Computed values

GaCuLaSrO$_{5}$ (Cm) by r2SCAN+U => magnetic moment 0.00 μB/atom
NpBa$_{3}$O$_{6}$ (C2/m) by r2SCAN+U => magnetic moment 0.00 μB/atom
PbUNbO6 (P-31c) by r2SCAN+U => magnetic moment 0.11 μB/atom
Pd$_{12}$Ni$_{3}$Fe (P4/mmm) by r²SCAN => magnetic moment 0.65 μB/atom
GaBa$_{3}$O$_{5}$ (I4/mcm) by r²SCAN => magnetic moment 0.11 μB/atom
SnBa$_{3}$ (P6$_{3}$/m) by r²SCAN => magnetic moment 0.00 μB/atom
TaCs2Br5Cl (No. 107) by r2SCAN+rVV10 => magnetic moment 0.00 μB/atom
VZr$_{9}$O$_{20}$ (P1) by r2SCAN+U => magnetic moment 0.03 μB/atom
Al$_{2}$Ga$_{3}$Y$_{3}$ (Cmcm) by r²SCAN => magnetic moment 0.14 μB/atom
TiMnTlCl$_{6}$ (Cc) by r2SCAN+U+rVV10 => magnetic moment 0.67 μB/atom
RhY$_{2}$CaO$_{6}$ (P2$_{1}$/c) by r²SCAN => magnetic moment 0.10 μB/atom
Fe$_{2}$RaS$_{4}$ (I4/m) by r²SCAN => magnetic moment 0.00 μB/atom
NiCoSrGe$_{2}$ (I-4m2) by r²SCAN => magnetic moment 0.00 μB/atom
Co$_{9}$Ti$_{4}$ (R-3m) by r²SCAN => magnetic moment 0.84 μB/atom
Nb$_{3}$Pu$_{2}$LiN$_{6}$ (C2/m) by r²SCAN => magnetic moment 0.00 μB/atom
RuY$_{3}$Ca (P2$_{1}$/m) by r²SCAN => magnetic moment 0.06 μB/atom